DFT results

We ran rVV10 on substitutional nitrogen on the sulfur site (site 8 of 9) in a sheet of ordered W0.4Mo0.6S1.8Se0.2 (11.1% N) (remark: doubtful) and found that its work function is 5.78 eV.